Computed values

| Compound | System | Functional | Remark | Reaction energy (electronic) [eV] | Thermodynamic driving force as ΔG of reaction at 200 °C, each gas at 1 bar [eV] | Thermodynamic driving force as ΔG of reaction at 300 °C, each gas at 1 bar [eV] | Thermodynamic driving force as ΔG of reaction at 400 °C, each gas at 1 bar [eV] |
|---|---|---|---|---|---|---|---|
| reaction Rh(MeCp)(chd)(g) + 1/2 chd(g) → Rh(s) + 5/2 C6H6(g) + 2 H2(g) | chd: 1,3-cyclohexadiene | rev-vdW-DF2 | this method missed its lab check, putting depositions too far uphill | -0.45 | -2.69 | -3.07 | -3.45 |